Calculated properties

- monoclinic Ba5 O6 Y1 [C2/m]: DFT-r2SCAN real part of the dielectric constant at a wavelength of 633 nm 1.7, dielectric loss factor ε″ at 633 nm wavelength 0.34
- NbFeCo [Imma]: DFT-r2SCAN magnetization M 1.46 μ_B/atom
- monoclinic Cr1 Mn1 S4 V1 [Cm]: DFT-r2SCAN number of electrons in occupied 3d states per Mn atom 5.3, barycentre of the filled part of the Mn 3d band referenced to the Fermi energy -3.47 eV, number of electrons in occupied 3d states per Cr atom 4.7, barycentre of the filled part of the Cr 3d band referenced to the Fermi energy -2.86 eV, number of electrons in occupied 3d states per V atom 3.8, barycentre of the filled part of the V 3d band referenced to the Fermi energy -1.76 eV
- Ti3Co2Zn [P4/mmm]: DFT-r2SCAN wavelength of the reflectance dip 550 nm, minimum reflectance of the dip 46 %